Simulation summary

1. ScMn3P2 in C2/m, No. 12: r²SCAN DOS at EF 0.40 per eV per atom
2. Ag3Au2In2 in C2/m: r²SCAN DOS at EF 0.27 per eV per atom
3. NbPd5Zn4 in P4/mmm, No. 123: r²SCAN DOS at EF 0.35 per eV per atom
4. HfFeNiAl in F-43m, No. 216: r²SCAN DOS at EF 0.42 per eV per atom
5. Sr2CaPd4Bi3 in P-4m2, No. 115: r²SCAN+rVV10 DOS at EF 0.45 per eV per atom
6. ScHfCuGa in F-43m, No. 216: r²SCAN DOS at EF 0.51 per eV per atom
7. Fe5Rh in P4/mmm, No. 123: r²SCAN DOS at EF 0.47 per eV per atom
8. Nb4Al in Fmmm, No. 69: r²SCAN DOS at EF 0.84 per eV per atom
9. Ca2Pt3In5 in Cmc21: r²SCAN DOS at EF 0.46 per eV per atom
10. Ba6Sn2NF in Fm-3m, No. 225: r²SCAN+rVV10 DOS at EF 0.020 per eV per atom
11. Rb2LaPaS4 in P2/m, No. 10: r²SCAN+rVV10 DOS at EF 0.41 per eV per atom
12. NbPd6Pt2 in C2/m, No. 12: r²SCAN DOS at EF 0.71 per eV per atom
13. SrPdAg in Cmcm, No. 63: r²SCAN DOS at EF 0.32 per eV per atom
14. CsPo2O6 in Fd-3m, No. 227: r²SCAN DOS at EF 0.049 per eV per atom
15. PrSi in Pnma, No. 62: r²SCAN DOS at EF 0.65 per eV per atom
16. Sc2Zn15In2 in R-3m, No. 166: r²SCAN DOS at EF 0.23 per eV per atom
17. Na2Au3TlAs2 in R-3m, No. 166: r²SCAN DOS at EF 0.031 per eV per atom
18. FeCu5Ga2 in P4/mmm, No. 123: r²SCAN DOS at EF 0.37 per eV per atom
19. PtSnBi3 in C2/m, No. 12: r²SCAN+rVV10 DOS at EF 0.29 per eV per atom
20. Ta2Pd9Zn in P4/mmm, No. 123: r²SCAN DOS at EF 0.18 per eV per atom
21. MgPt2Zn6 in C2/m, No. 12: r²SCAN DOS at EF 0.22 per eV per atom
22. Y3Zn2Si4 in C2/m, No. 12: r²SCAN DOS at EF 0.26 per eV per atom
23. Hf5Fe3 in P4/mmm, No. 123: r²SCAN DOS at EF 0.64 per eV per atom
24. PtAg2Au5 in Pbam, No. 55: r²SCAN DOS at EF 0.28 per eV per atom
25. SrMg2Zn2Sn2 in R-3m, No. 166: r²SCAN DOS at EF 0.18 per eV per atom
26. La6AgSi2 in Immm, No. 71: r²SCAN DOS at EF 0.95 per eV per atom
27. Y4SbSe3 in I4/mmm, No. 139: r²SCAN+rVV10 DOS at EF 0.46 per eV per atom
28. Ba2Sn3Sb in Fmmm, No. 69: r²SCAN DOS at EF 0.42 per eV per atom
29. Fe2MnAl in P4/mmm, No. 123: r²SCAN DOS at EF 0.59 per eV per atom
30. Hf6C3O2N in C2/m: r²SCAN DOS at EF 0.23 per eV per atom
31. Ni2InGe in P2_1/m, No. 11: r²SCAN DOS at EF 0.39 per eV per atom
32. SrInAlGe2 in P3m1: r²SCAN DOS at EF 0.068 per eV per atom